Simulation summary

[r2SCAN+rVV10] TiN (100), bare, tricarbonyl(trimethylenemethane)ruthenium adsorbed on a full inhibitor layer of diethyl disulfide (bound by Et2S2 → 2 C2H5S*; 2.8 per nm²), less one molecule per cell,, surface cell area 1.78 nm²: shortest distance from the molecule's O to the surface's Ti = 2.48 angstrom, elevation of the precursor's Ru above the highest non-hydrogen atom of the undisturbed layer = 0.8 angstrom, q_Bader of the adsorbed molecule = -0.06 e
[transition-state theory on r2SCAN+rVV10] bare W(110) surface, Si2Cl6 adsorbed on a full inhibitor layer of aniline (bound by aniline → C6H6N* + ½ H2; 2.7 per nm²), less one molecule per cell,, 1.48 nm² surface unit cell, gas-phase pressure of 10 Pa (remark: not checked against measurements; with estimated vibrations): base-10 logarithm of the equilibrium fractional coverage of the intact adsorbate at 400 °C, without reactions = -7.8